Calculated properties

Within DFT-HSE06, ZrCo2P2 (P-3m1, trigonal) (remark: without LO-TO splitting) is found to have a top zone-centre optical mode of 421 1/cm.